HSE03 run on rutile VO2 (space group P42/mnm), (101) surface, 7.2 Å film finished: largest atomic spin magnetic moment = 1.269 μ_B
DFT (PBEsol) run on tetragonal Sc6CoNiIn4 (space group I4/mmm) (remark: doubtful) finished: largest atomic spin magnetic moment = 0.255 μ_B
DFT (r2SCAN) run on tetragonal Cs2MnF5 (space group P4/mmm) (remark: not the ground state) finished: largest atomic spin magnetic moment = 3.439 μ_B
DFT (r2SCAN) run on triclinic Cr3AgO8 (space group P-1) finished: largest atomic spin magnetic moment = 2.405 μ_B
DFT (r2SCAN) run on cubic Cs2TlRuF6 (space group Fm-3m), (110) facet, 6.5 Å slab finished: largest atomic spin magnetic moment = 0.698 μ_B
HISS run on tetragonal GdTe2 (space group P4/nmm), (100) facet, 4.4 Å slab finished: largest atomic spin magnetic moment = 7.072 μ_B
DFT (LDA) run on monoclinic V2CdBr6 (space group C2/m), atomically thin sheet, 2 ML (remark: not the ground state) finished: largest atomic spin magnetic moment = 2.594 μ_B
DFT (PBEsol) run on tetragonal TlCuMnSe2 (space group I-4m2) (remark: not the ground state; doubtful: the moment doesn't fit the electron count, so bands are partly filled on this k-mesh) finished: largest atomic spin magnetic moment = 3.992 μ_B
BEEF-vdW run on trirutile Cr2WO6, (100) facet, 9.1 Å slab (remark: not the ground state) finished: largest atomic spin magnetic moment = 2.782 μ_B
HSEsol run on Ti2GaN, (11-20) thin film, approximately 9 Å thick, indexed in the ordered unit cell, with Fe on the outermost Ti sites finished: largest atomic spin magnetic moment = 2.742 μ_B
SCAN+rVV10 run on trigonal NaCrSe2 (space group P-3m1) finished: largest atomic spin magnetic moment = 3.096 μ_B; vs observed: NaCrSe2 (R-3m): ordered moment 2.36 μB (for Cr, powder neutron diffraction)
DFT (r2SCAN) run on orthorhombic BaNiF4 (space group Cmc2_1) finished: largest atomic spin magnetic moment = 1.770 μ_B; vs observed: ordered moment 2 μB (for Ni, approximate, moments along b)
DFT (PBEsol) run on rhombohedral FeCuSbAsO6 (space group R3) finished: largest atomic spin magnetic moment = 1.812 μ_B
r2SCAN+rVV10 run on tetragonal La2FeAlO6 (space group I4/m), (100) facet, 8.1 Å slab (remark: not the ground state; doubtful: the result may have an error that comes from the set-up or the analysis) finished: largest atomic spin magnetic moment = 3.995 μ_B
r2SCAN+rVV10 run on trigonal InMnGaF6 (space group P312), (11-20) facet, 8.1 Å slab finished: largest atomic spin magnetic moment = 4.426 μ_B
DFT (r2SCAN) run on monoclinic FeSeO3F (space group P2_1/c) (remark: not the ground state) finished: largest atomic spin magnetic moment = 4.061 μ_B
DFT (r2SCAN) run on monoclinic FeCr2S4 (space group C2/m), (001) facet, 10.2 Å slab finished: largest atomic spin magnetic moment = 3.249 μ_B
DFT (PBEsol) run on orthorhombic Cr6Rh5Pt (space group Immm) (remark: doubtful: the run may have ended in a false, metastable or unconverged electronic or spin state) finished: largest atomic spin magnetic moment = 1.231 μ_B
vdW-DF run on orthorhombic CuSiO3 (space group Pmma) (remark: not the ground state) finished: largest atomic spin magnetic moment = 0.622 μ_B
r2SCAN+rVV10 run on Li2VF6 (space group P42/mnm) finished: largest atomic spin magnetic moment = 0.835 μ_B
HISS run on tetragonal Ni2AlO4 (space group I4_1/amd), Si_Al, 1/4 substitution (remark: doubtful: the run may have ended in a false, metastable or unconverged electronic or spin state) finished: largest atomic spin magnetic moment = 1.592 μ_B
HISS run on LiMnIrO6 (space group P312), (11-20) surface, 10.0 Å film finished: largest atomic spin magnetic moment = 2.721 μ_B
hybrid DFT (HSE06) run on CaVAs2O8 (space group C2/m), (100) surface, 4.0 Å film finished: largest atomic spin magnetic moment = 0.124 μ_B
AM05 run on tetragonal RbLiTe (space group P4/nmm), H_i⁰, 48-site supercell (remark: doubtful: differences from other cells or methods may come from unequal k-meshes, smearings or other settings) finished: largest atomic spin magnetic moment = 0.216 μ_B